At the r2SCAN level, SnSi2O6 (space group C2/c, #15) shows a formation energy of -2.6 eV atom⁻¹.
At the r²SCAN+rVV10 level, La3YSe6 (space group R-3, #148) shows a lattice thermal conductivity κa at room temperature from r2SCAN BTE calculations of 2.31 W/mK, a component of the lattice thermal conductivity tensor along b at room temperature (DFT-r2SCAN, BTE) of 2.31 W/mK, a c-axis lattice thermal conductivity at room temperature from the Boltzmann transport equation with r2SCAN of 1.79 W/mK, a phonon mean free path at 50% cumulative lattice thermal conductivity at room temperature (BTE, r2SCAN) of 44.8 nm, an isotropic average of the lattice thermal conductivity tensor at room temperature without isotopic disorder (phonon Boltzmann equation, r2SCAN meta-GGA) of 2.15 W/mK and a Γ_4ph/Γ_total of heat-carrying phonons at room temperature (r2SCAN, BTE) of 7.0 %.
At the r2SCAN level, K2Cr4O13 (space group Pc, #7) shows a magnetic moment of 0.0 μB per atom.
According to r²SCAN, from the optical spectrum, Sc4Co3Ru (space group P4/mmm) has an intraband plasma frequency of 2.99 eV.
According to anisotropic Eliashberg theory in r²SCAN, rock-salt YSe (space group Fm-3m) has an anisotropic Eliashberg Tc (r2SCAN) of 6.8 K. As measured, it has a superconducting temperature of 2.5 K (NaCl type).
At the r²SCAN, from the optical spectrum level, LiZn3Ga (space group P21/m, #11) shows an intraband plasma frequency of 6.55 eV.
According to r2SCAN, Hg2CdTe3 (space group Cc, #9) has a mass density of 7.01 g/cm^3, a decomposition energy (negative if stable) of 4 meV/atom and a cohesive energy of 1.79 eV atom⁻¹.
According to HSE06, LiInP2O7 (space group P21, #4) has a calculated minimum direct energy gap of 6.21 eV, a calculated Eg^SOC of 6.18 eV, a mass density of 3.48 g/cm^3 and a decomposition energy (negative if stable) of -29 meV/atom. Measurements on LiInP2O7 (P21) find a density of 3.58 g/cm³ (monoclinic, calculated from lattice parameters).